{"compound": "monoclinic InGaZnO4", "space_group": "No. 10", "system": "(Vac_In + Al_Ga) complex, Ga and Zn ordered in rows, charge -3, on the In site with 6 O at 2.15 to 2.21 Å, atom: In with 6 O at 2.06 to 2.34 Å, 3.2 Å from the defect", "method": "PBEsol ΔSCF on r2SCAN geometries", "remark": "such values missed their lab check, which had only other elements", "In 3d XPS chemical shift vs. the equivalent site in the defect-free crystal [eV]": -1.16, "In 3d core-level shift with respect to the site-averaged pristine bulk value [eV]": -1.18}